First-principles data

Ru [No. 194], ordered alloy with V on 1 of 16 Ru sites, neutral Ru15V supercell, space group P-6m2 / PBEsol / mean lattice constant a (of the host's cell) 2.688 Å / mean lattice constant c (of the host's cell) 4.250 Å
Mo [No. 229], ordered alloy with Nb on 1 of 16 Mo sites, uncharged Mo15Nb ordered cell, symmetry Pm-3m / RPBE / mean lattice constant a (of the host's cell) 3.185 Å
GaN [No. 186], ordered alloy with Ge on 1 of 8 Ga sites, hexagonal wurtzite, P3m1-symmetric Ga7GeN8 simulation cell with no net charge / r²SCAN / mean lattice constant a (of the host's cell) 3.206 Å / mean lattice constant c (of the host's cell) 5.245 Å
W [No. 229], ordered alloy with Mn on 1 of 16 W sites, uncharged W15Mn ordered cell, symmetry Pm-3m / r²SCAN / mean lattice constant a (of the host's cell) 3.157 Å / magnetic moment of Mn 3.01 μB